First-principles data

| compound | space group | functional | result |
|---|---|---|---|
| CaAuCd | #62 | DFT-r2SCAN | NN Au–Cd separation 2.85 angstrom; NN Ca–Au separation 3.10 angstrom |
| Y3Ag3HfSe8 | #166 | r²SCAN+rVV10 | NN Hf–Se separation 2.71 angstrom; NN Y–Se separation 2.85 angstrom; NN Ag–Se separation 2.86 angstrom |